{"formula": "HfAg4Zn5(1 1 0) slab", "sg": "P4/mmm, tetragonal", "case": "4.3-Å-thick slab", "xc": "r2SCAN+D3(BJ)-ATM", "electron work function [eV]": 4.25}
{"formula": "Co6SiGe2", "sg": "P-62m, hexagonal", "case": "substitutional Zn on the Ge site (Zn_Ge), 1 in every 6 substituted", "xc": "r2SCAN+rVV10", "remark": "doubtful", "total spin moment ms of the cell [μ_B]": 22.56}
{"formula": "AgZn2AlO4", "sg": "Fmm2, orthorhombic", "xc": "MACE-MPA-0 (machine-learned potential)", "V/N [A^3/atom]": 12.7}
{"formula": "TaIr3", "sg": "R-3m, rhombohedral", "case": "substitutional Zr on the Ta site (Zr_Ta) (site 1 of 2), 1 in every 12 substituted", "xc": "optB88-vdW", "remark": "doubtful: it includes the strain energy of another functional's geometry", "substitution energy [eV]": -0.18}